r2SCAN+rVV10 run on Sr2CuSi (R3m) finished: volumetric mass density = 3.53 g cm⁻³, signed distance to the hull of all other phases (positive above) = 18 meV/atom, cohesive energy of the solid = 3.55 eV per atom, total DOS at the Fermi energy = 0.71 per eV per atom
r²SCAN run on RbVMoO6 (Pnma) finished: volumetric mass density = 3.98 g cm⁻³, signed distance to the hull of all other phases (positive above) = 19 meV/atom, cohesive energy of the solid = 5.46 eV per atom
r²SCAN run on Sc2Hf2ZrGe3 (Cmcm) finished: volumetric mass density = 8.17 g cm⁻³, signed distance to the hull of all other phases (positive above) = 32 meV/atom, cohesive energy of the solid = 5.59 eV per atom, total DOS at the Fermi energy = 0.47 per eV per atom
r²SCAN run on Sc2Hf2ZrSi3 (P4/mbm) finished: volumetric mass density = 6.78 g cm⁻³, signed distance to the hull of all other phases (positive above) = 110 meV/atom, cohesive energy of the solid = 5.80 eV per atom, total DOS at the Fermi energy = 0.63 per eV per atom
r²SCAN run on Sc2Fe3Si5 (P4/mnc) finished: volumetric mass density = 4.95 g cm⁻³, signed distance to the hull of all other phases (positive above) = -7 meV/atom, cohesive energy of the solid = 5.09 eV per atom, total DOS at the Fermi energy = 0.36 per eV per atom [experimental value: density 4.82 g/cm³]
r2SCAN+rVV10 run on strontium indium sulfide (Pnma) finished: volumetric mass density = 4.74 g cm⁻³, signed distance to the hull of all other phases (positive above) = -46 meV/atom, cohesive energy of the solid = 4.10 eV per atom
r²SCAN run on Ta2Nb2C3As (P6_3/mmc) finished: volumetric mass density = 10.82 g cm⁻³, cohesive energy of the solid = 7.51 eV per atom, total DOS at the Fermi energy = 0.24 per eV per atom
r2SCAN+rVV10 run on ordered Hg0.75Zn0.25F (P2_1/c) finished: volumetric mass density = 9.52 g cm⁻³, signed distance to the hull of all other phases (positive above) = 18 meV/atom, cohesive energy of the solid = 2.59 eV per atom
r²SCAN run on Sc5O2 (C2/c) finished: volumetric mass density = 3.64 g cm⁻³, signed distance to the hull of all other phases (positive above) = 47 meV/atom, cohesive energy of the solid = 5.48 eV per atom, total DOS at the Fermi energy = 0.17 per eV per atom
r2SCAN+U run on Cu2NiTi3O8 (P4_332) finished: volumetric mass density = 5.07 g cm⁻³, signed distance to the hull of all other phases (positive above) = 64 meV/atom
r²SCAN run on Ca2Ta4C5 (P-3m1) finished: volumetric mass density = 9.54 g cm⁻³, signed distance to the hull of all other phases (positive above) = 81 meV/atom, cohesive energy of the solid = 7.18 eV per atom, total DOS at the Fermi energy = 0.41 per eV per atom
r²SCAN run on K2Au3Si4O8 (P-1) finished: volumetric mass density = 5.17 g cm⁻³, signed distance to the hull of all other phases (positive above) = 206 meV/atom, cohesive energy of the solid = 5.21 eV per atom, total DOS at the Fermi energy = 0.05 per eV per atom
r²SCAN run on TiMo3C4 (R3m) finished: volumetric mass density = 7.84 g cm⁻³, cohesive energy of the solid = 6.88 eV per atom, total DOS at the Fermi energy = 0.239 per eV per atom
r²SCAN run on Ag3Ga2Te5 (C2) finished: volumetric mass density = 5.95 g cm⁻³, signed distance to the hull of all other phases (positive above) = 29 meV/atom, cohesive energy of the solid = 2.82 eV per atom, total DOS at the Fermi energy = 0.51 per eV per atom
r²SCAN run on Ta2Nb2Ni2Pt3 (Cmmm) finished: volumetric mass density = 15.34 g cm⁻³, signed distance to the hull of all other phases (positive above) = 32 meV/atom, cohesive energy of the solid = 6.68 eV per atom, total DOS at the Fermi energy = 0.62 per eV per atom
r²SCAN run on ThCr2Si2-type BaPd2As2 (I4/mmm) finished: volumetric mass density = 7.80 g cm⁻³, signed distance to the hull of all other phases (positive above) = 25 meV/atom, cohesive energy of the solid = 4.02 eV per atom, total DOS at the Fermi energy = 0.43 per eV per atom